Simulation summary

Ir in Fm-3m, cleavage along a (111) plane doped with P at Ir sites, P areal density 3.91 nm⁻², i.e. 1 per 4 in-plane primitive cells, uncharged cell, interlayer spacing 2.22 Å at the cut; r2SCAN; rigid separation energy (rigidly separated, far apart) 4.286 J/m²
TaN in P-6m2, cleavage through a sheet of Si on Ta sites in the (10-10) plane, WC-type structure, 2.95 Si per nm² or 1 per 4 primitive cells of the plane, neutral cell, cut between atomic planes 1.70 Å apart, with N outermost on one side and Ta on the other; r2SCAN (remark: r2SCAN probably overstates the clean faces' magnetism); rigid separation energy (rigidly separated, far apart) 5.202 J/m²
Ru in P63/mmc, cleavage through a sheet of As on Ru sites in the (0001) plane, 3.95 As per nm² or 1 per 4 primitive cells of the plane, neutral cell, cut between atomic planes 2.13 Å apart; r2SCAN (remark: r2SCAN probably overstates the clean faces' magnetism); rigid separation energy (rigidly separated, far apart) 4.569 J/m²
Cu in Fm-3m, cleavage along a (100) plane doped with Zr at Cu sites, Zr areal density 3.92 nm⁻², i.e. 1 per 4 in-plane primitive cells, uncharged cell, interlayer spacing 1.79 Å at the cut; r2SCAN; rigid separation energy (at a rigid opening of 2.2 Å) 3.156 J/m²; rigid separation energy (rigidly separated, far apart) 3.514 J/m²
C in Fd-3m, cleavage fracture along a (111) sheet of H_i defects, hydrogen sheet concentration 36.48/nm², equivalent to 2 in each primitive planar cell, neutral supercell, split at an interlayer distance of 1.54 Å; r2SCAN (remark: the guests by themselves already part the crystal); rigid separation energy (at a rigid opening of 0.25 Å) 0.001 J/m²; rigid separation energy (at a rigid opening of 0.45 Å) 0.005 J/m²; rigid separation energy (at a rigid opening of 0.65 Å) 0.011 J/m²; rigid separation energy (at a rigid opening of 0.9 Å) 0.017 J/m²; rigid separation energy (at a rigid opening of 1.4 Å) 0.027 J/m²; rigid separation energy (at a rigid opening of 2.2 Å) 0.033 J/m²
Rh2Si in Pnma, cleavage along the (100) plane, Co2Si structure, setting with c > a > b, interlayer spacing 0.72 Å at the cut, Rh termination on both surfaces; r2SCAN; rigid separation energy (at a rigid opening of 0.15 Å) 0.138 J/m²; rigid separation energy (at a rigid opening of 0.3 Å) 0.461 J/m²; rigid separation energy (at a rigid opening of 0.45 Å) 0.874 J/m²; rigid separation energy (at a rigid opening of 0.6 Å) 1.318 J/m²; rigid separation energy (at a rigid opening of 0.8 Å) 1.905 J/m²; rigid separation energy (at a rigid opening of 1.05 Å) 2.576 J/m²
AlSb in F-43m, cleavage along the (100) plane, split across an interplanar gap of 1.54 Å, exposing aluminum on one face and antimony on the opposite face; r2SCAN (remark: may depend on the slab's thickness); rigid separation energy (rigidly separated, far apart) 3.158 J/m²